DFT results

formula; case; functional; remark; result
V_O point defect at the 180° DW on (010) in o-HfO2 (Pca2_1); DW: locally Pbca (tetragonal pattern inverted, polar layers in register), charge: 0, defect position in nonpolar parent cell: (0.25, 0.75, 0.25), site: 3-fold O, DW area per defect: 53 Å²; PBEsol on r2SCAN+rVV10 geometries; not checked against measurements; "defect–wall interaction energy, with attraction counted as positive 0.014 eV; magnitude of the defect energy difference between the two domains 0.000 eV"
V_O point defect at the 180° DW on (010) in o-Hf0.5Zr0.5O2 (Pca2_1); with the tetragonal pattern reversed and the polar layers in register, which is locally Pbca, cations ordered in planes that alternate along c, at +1% biaxial strain across the polar axis, charge +2, defect at (0.25, 0.25, 0.25) of the non-polar parent's cell, 4-fold O site, one defect per 53 Å² of wall; PBEsol on r2SCAN+rVV10 geometries; "not checked against measurements; uncorrected for its images' field, which can attract the wall"; "defect–wall interaction energy, with attraction counted as positive 0.001 eV; magnitude of the defect energy difference between the two domains 0.073 eV"
Hf on the Al site at the 180° domain boundary on the (21-30) plane in wurtzite AlN; IDB* with kinks every 2½ cells, wall stepping by motion of these kinks, +2% biaxial strain perpendicular to the polar axis, charge state +1, one defect per 82 Å² of wall area; PBEsol on r2SCAN+rVV10 geometries; "not checked against measurements; uncorrected for its images' field, which can attract the wall"; "defect–wall interaction energy, with attraction counted as positive 0.107 eV; magnitude of the defect energy difference between the two domains 0.000 eV"
substitutional Al_Hf defect at the (010) 180° domain wall of Pca2_1 HfO2; with the tetragonal pattern reversed and the polar layers in register, which is locally Pbca, at -2% biaxial strain across the polar axis, charge -1, defect at (0, 0, 0) of the non-polar parent's cell, one defect per 52 Å² of wall; r2SCAN on r2SCAN+rVV10 geometries; "not checked against measurements; uncorrected for its images' field, which can attract the wall"; "defect–wall interaction energy, with attraction counted as positive 0.020 eV; magnitude of the defect energy difference between the two domains 0.000 eV"
protonic defect bonded to O at the (010) 180° domain wall of ferroelectric orthorhombic HfO2 (space group Pca2₁); wall without tetragonal-mode reversal or polar-layer shift, one q = +1 defect per 53 Å² of wall, located at (0.25, 0.75, 0.25) in the non-polar parent cell, 3-fold O site; r2SCAN on r2SCAN+rVV10 geometries; "not checked against measurements; the proton changes its anion as the wall passes; a lower form on the path isn't counted; uncorrected for its images' field, which can attract the wall"; defect–wall interaction energy, with attraction counted as positive -0.009 eV
Al_Hf + V_O complex at the (010)-plane 180° domain wall in Pca2₁ orthorhombic Hf0.5Zr0.5O2; tetragonal distortion pattern retained, polar layers in registry, alternating cation planes along [001], q = +1, defect pair at fractional coordinates (0, 0, 0) and (0.25, -0.25, -0.25) of the nonpolar parent, 3-coordinate O site, 53 Å² of wall per pair; r2SCAN on r2SCAN+rVV10 geometries; "not checked against measurements; the wall slides freely from some places; the wall is held partway through a step, so it depends on the defects' spacing; uncorrected for its images' field, which can attract the wall"; defect–wall interaction energy, with attraction counted as positive 0.316 eV
substitutional La_Hf defect at the (010) 180° domain wall of Pca2_1 Hf0.5Zr0.5O2; tetragonal pattern continued through the wall, zero offset of the polar layers, cation order of alternating c planes, one defect (q = -1) per 53 Å² of wall, located at (0, 0, 0) in the cell of the nonpolar parent; r2SCAN+rVV10; "not checked against measurements; the wall slides freely from some places; uncorrected for its images' field, which can attract the wall"; defect–wall interaction energy, with attraction counted as positive 0.184 eV
a vacancy of O at the 180° domain wall on (100) in tetragonal BaTiO3; with a and b clamped to SrTiO3, charge +2, defect at (0.5, 0.5, 0) of the non-polar parent's cell, one defect per 65 Å² of wall; LDA on r2SCAN+rVV10 geometries; "not checked against measurements; the defect partly reverses its neighbours; uncorrected for its images' field, which can attract the wall"; "defect–wall interaction energy, with attraction counted as positive 0.038 eV; magnitude of the defect energy difference between the two domains 0.001 eV"